- NbMo3SSe7 [P3m1], biaxial ε∥ = -0.8%, (0001) plane: hybrid DFT (HSE06) density of states within about 0.4 eV of the Fermi level 0.177 states/eV per atom
- intermetallic NaMg5 [P6/mmm], in the SrMg5 lattice: hybrid DFT (HSE06) elastic constant C33 64.79 GPa, elastic constant C44 21.02 GPa, Poisson's ratio (Hill average) 0.181, longitudinal speed of sound in a polycrystal 5.736 km/s, transverse speed of sound in a polycrystal 3.578 km/s, elastic Debye temperature 386.0 K